Simulation summary

v2-sregTM gives a (1 0 0)-oriented Ir3Ni7 surface in C2/m, no. 12 (slab thickness = 12.6 Å) an electronic DOS in a window of about ±0.2 eV centered on the Fermi energy of 1.710 states/eV per atom. DFT-PBEsol predicts that a (010)-cut slab of TaRu (approx. thickness 10 Å, Co instead of the outermost Ru) has a mean nearest-neighbour (NN) spacing of 2.573 Å, a thickness t measured between outermost atomic centres of 8.881 Å and a separation between a replacement atom and the closest atom in the rest of the thin film of 2.453 Å. BLYP predicts that a (0 1 0)-oriented V4Cr3 surface in Cm, no. 8 (slab thickness = 7.2 Å) has a workfunction of 3.03 eV. revTPSS predicts that a (0 0 1)-oriented AlSiP3 surface in Pnma, no. 62 (slab thickness = 12.1 Å) has a conduction band minimum below the vacuum level of 4.61 eV. r²SCAN+rVV10 predicts that a (1 0 0)-oriented Ir4Ni5 surface in I4/mmm, no. 139 (slab thickness = 7.8 Å) has an electronic DOS in a window of about ±0.2 eV centered on the Fermi energy of 1.160 states/eV per atom, a spin polarization around the Fermi energy of -21.14 % and a maximum site-projected spin moment of 0.997 Bohr magnetons. DFT (LDA) gives Ge6SnSe8 in R-3, no. 148 a CBM effective mass of 0.81 m₀. DFT-r2SCAN gives a Pt dopant on an Au site in Pd5Au2Cu in I4/mmm, no. 139 (12.5% Pt doping) a lattice parameter along the a axis of 5.513 Å, a c lattice constant of 7.958 Å, an average nearest-neighbor distance at the 12-coordinate dopant site of 2.754 Å and a volumetric strain based on volume per atom of -0.484 %. DFT-HSE06 gives the (100) surface of Pt3Si in Pnma (13.8 Å film) a calculated electronic band gap of 0.00 eV. DFT-HSE06 predicts that RaPtBr5Cl in Cm, no. 8 has an E_f of -1.19 eV per atom. DFT (LDA) predicts that Rb2CaCdF6 in Fm-3m, no. 225 has a calculated maximum gap around the Fermi energy of 4.995 eV and a calculated E_gap (HOMO-LUMO) of 4.995 eV. revTPSS gives L12 TiPd3 in Pm-3m, no. 221 (remark: doubtful: the average over energy may be far from the value at the Fermi level itself, and can even change the other way) an electronic DOS in a window of about ±0.4 eV centered on the Fermi energy of 0.833 states/eV per atom. DFT (LDA) gives ordered Cs0.5Rb0.5BrF in Cmcm, no. 63 (remark: doubtful: it includes the strain energy of another functional's geometry) an E_f of -2.05 eV per atom.